Calculated properties

| compound | space group | theory | remark | formation energy per atom [eV per atom] |
|---|---|---|---|---|
| TiTaGe2Si2 | C2 | rSCAN | doubtful: it includes the strain energy of another functional's geometry | -0.37 |